Calculated properties

monoclinic bismuth manganese trioxide in C2/c, #15
functional: r2SCAN+U
hole eff. mass (2° from [10−1]): 0.56 m₀
hole eff. mass (4° from [101]): 1.3 m₀
hole effective mass along b: 2.6 m₀